Calculated properties

When Fe$_{3}$Pt$_{4}$Cu (P4/mmm, no. 123) is calculated with r²SCAN, the negative of the reaction energy (−ΔE$_{r}$) with solid S is 0.79 eV per S atom and the first-step mass gain due to S uptake is 19.0 %.
We ran HSE on K$_{2}$La$_{4}$Al$_{3}$Nb$_{2}$WO$_{18}$ (P-3, no. 147) and found that its computed energy gap is 0.88 eV.
When CrRu$_{2}$Rh$_{2}$ (Cmcm, no. 63) is calculated with PBEsol+DMFT at 600 K with a fixed double counting, the magnetic-ion share of the DMFT DOS at the gap edge where that share is smaller (0 if gapless or if a wide band sets the gap) is 0.00 %.
When the (0001) face of Sc$_{3}$Co$_{4}$Pd$_{2}$In$_{3}$ (P-3m1, no. 164) is calculated with r²SCAN, the surface energy σ is 1.76 J m⁻².
We ran r2SCAN+rVV10 on YSbSe4 (Pmn21) and found that its density ρ is 5.37 g/cm^3, its energy above the convex hull of competing phases is 10 meV/atom and its atomization energy per atom is 4.03 eV/atom.
We ran r²SCAN on Pd$_{6}$Cu$_{2}$Au (P4$_{2}$/mnm, no. 136) and found that its rigidity modulus is 52 GPa and its Young modulus is 141 GPa.
When Zr$_{2}$IrSn (Pmn2$_{1}$, no. 31) is calculated with r²SCAN, the formation enthalpy is -0.71 eV/atom.
We ran r2SCAN+rVV10 on Bi2SnS5 (P21/m) and found that its cell volume per atom is 26.9 Å^3/atom.
We ran r²SCAN on W$_{4}$CrFePtCu (P4/nmm, no. 129) (remark: the magnetic order is undecided) and found that its largest atom-resolved magnetic moment is 3.07 μ_B, its magnetisation μ$_{0M}$ is 0.00 T, its spin polarization ratio at the Fermi energy (absolute value) is 0.00 % and its energy of the lowest non-ferromagnetic order relative to the ferromagnetic state is -181 meV per magnetic atom.
We ran r2SCAN+U on Fe2OsO6 (P42/mnm) and found that its cell volume per atom is 10.5 Å^3/atom.
We ran r²SCAN on CaFeIn3O4 (Cm) and found that its cell volume per atom is 14.1 Å^3/atom.
We ran r²SCAN on Sc$_{2}$Ir$_{2}$B (I4/mmm, no. 139) and found that its density ρ is 10.65 g/cm^3, its energy above the convex hull of competing phases is 228 meV/atom, its atomization energy per atom is 6.50 eV/atom and its DOS at the Fermi level is 0.38 per eV per atom.